DFT results

Task: estimate the HSE06 result for CdPbSe₂ in #123.
Answer: volume 26 Å3/atom

Task: estimate the rVV10 result for W₃VGeSi₇ in #99.
Answer: volume 14 Å3/atom

Task: estimate the TPSS result for Hf₂TaNbC₄ in #139.
Answer: DOS within ~0.2 eV of EF 0.290 states/eV per atom

Task: estimate the PBEsol+D3(BJ) result for SbNSe in #14 (remark: doubtful).
Answer: conduction-band effective mass 0.69 m_0

Q: What does r2SCAN give for LaYSb in #129?
A: The DOS within ~0.4 eV of EF is 0.907 states/eV per atom and the highest Γ-point phonon frequency of the simulation cell is 182.2 1/cm.

Task: estimate the PBEsol result for ZnGa₂O₄ in #74.
Answer: Debye characteristic temperature from elastic data 551.3 K

Task: estimate the HSE06 result for Cs2HfCl4Br2 in I4/mmm.
Answer: theoretical bandgap energy 4.9 eV

Task: estimate the PET-OMAD-S (machine-learned potential) result for cubic CdS in #216 (uniaxial strain ∥ [110]: -1%).
Answer: E(ε) − E(0) 0.366 meV/atom and uniaxial stress (tension positive) -0.477 GPa

Q: What does DD-RSH-CAM+SOC give for IrSbP in #14?
A: The theoretical bandgap energy is 1.1 eV.

Task: estimate the HSE06 result for KBa₂SbO₅ in #71.
Answer: theoretical lowest direct bandgap 4.246 eV

Q: What does PBEsol give for Ca₆ZrSe₈ in #225?
A: The hole effective mass (harmonic mean over directions) is 0.462 m_0, the Hill-averaged shear modulus GH is 29.97 GPa, the Young's modulus (Voigt–Reuss–Hill average) is 73.76 GPa, the elastic modulus C11 is 101.5 GPa and the elastic modulus C12 is 17.72 GPa.

Task: estimate the vdW-DF-cx result for AlSiCN in #156 (under biaxial strain of +2.4% in the (0001) plane).
Answer: volume 11 Å3/atom

Task: estimate the MS1 result for Cs₃KAu₂P₂ in #6 (remark: doubtful).
Answer: conduction-band effective mass 0.48 m_0

Q: What does PET-OMAD-S (machine-learned potential) give for LaPt₂Al in #166?
A: The lowest zone-center optical phonon frequency (negative if imaginary) is 75.78 1/cm.

Q: What does PBEsol give for Ti₂Pt₂NiCuAl₂ in #115 (uniaxial strain ∥ [001]: -1%)?
A: The DOS within ~0.2 eV of EF is 0.644 states/eV per atom, the E(ε) − E(0) is 0.138 meV/atom and the uniaxial stress (tension positive) is -0.320 GPa.

Task: estimate the LDA result for MoAl4 in I4/m.
Answer: theoretical bandgap energy 0.0 eV